Calculated properties

crystal	space group	theory	remark	effective mass of electrons [m_e]
monoclinic Zn3Hg2MgS6	Cm, no. 8	r2SCAN meta-GGA	-	0.17
trigonal PbRaSeO6	P312, no. 149	DFT-LDA	-	0.36
cubic InIrTiMg	F-43m, no. 216	r2SCAN meta-GGA	-	1.98
trigonal BiZnCsF6	P312, no. 149	DFT (PBEsol)	-	1.05
monoclinic Hg4Cd2SeS5	Cm, no. 8	r2SCAN meta-GGA	-	0.04
monoclinic Cd2As2O7	C2/c, no. 15	r2SCAN meta-GGA	-	0.30
cubic AuRb4Cl3	Pm-3m, no. 221	DFT (PBEsol)	-	0.62
Ba3SrTe2Br4	Pm	HSE06+D3(BJ)	doubtful	0.57
Mg5OTe4	I-4m2	r2SCAN+D3(BJ)	doubtful	0.56
trigonal Sn2TiSrBa2O9	P-3m1, no. 164	HSE06 hybrid DFT	-	0.41
Cd2MgSeTe2	Cm	DFT (PBEsol)	-	0.10
monoclinic BiTaLu2O8	C2, no. 5	r2SCAN meta-GGA	-	0.92
monoclinic Sc2CaSrN2O2	Pm, no. 6	N12	doubtful	1.00
hexagonal Al2CuAgO4	P-6m2, no. 187	vdW-DF-cx	-	0.74
trigonal Sn2GeSTe2	P3m1, no. 156	TASK	-	0.21
monoclinic ScNa2SbTe4	P2/m, no. 10	DFT (PBEsol)	-	0.17